Q: What does LDA give for the Pt₂Ag₅(001) surface [C2/m] (12.4 Å thick layer)?
A: The electron work function is 4.61 eV.

Task: estimate the PBEsol result for the (100) surface of CsK2Au2 [Cmc21] (10.3 Å film).
Answer: electron work function 2.11 eV